DFT results

Q: What does r2SCAN with HSE06 band edges give for Y substituting for Ba in 2H-BaNiO3 (P63/mmc)?
A: The full width at half maximum of the emission band at 300 K for hole capture at charge 0 is 0.58 eV.

Task: estimate the r2SCAN+rVV10 with HSE06 band edges result for interstitial Se in sphalerite-type CdSe (defect formation energy minimized over growth conditions).
Answer: ΔE_f(q = +2) with the Fermi energy at the VBM 1.08 eV, ΔE_f(q = +1) with the Fermi energy at the VBM 1.08 eV and ΔE_f(q = 0) with the Fermi energy at the VBM 1.48 eV